| Formula | System | Theory | Remark | I_IR per cell (E ⊥ surface) [km/mol] |
|---|---|---|---|---|
| α-quartz SiO₂(101̄0) slab with vicinal silanols at 7.6 per nm² | band of the Si-O stretch of OH bonded to Si (the lower in wavenumber of 2 such; 5 modes per cell), cell covering 1.3 square nanometres | r²SCAN+rVV10 | not checked against measurements | 26 |